Calculated properties

Within WC, BaFeO6Ru [P312, no. 149] (remark: doubtful: it includes the strain energy of another functional's geometry) is found to have an energy of mixing from BaRu2O6 and BaFe2O6 in the P-31m structure of -17.03 meV/atom.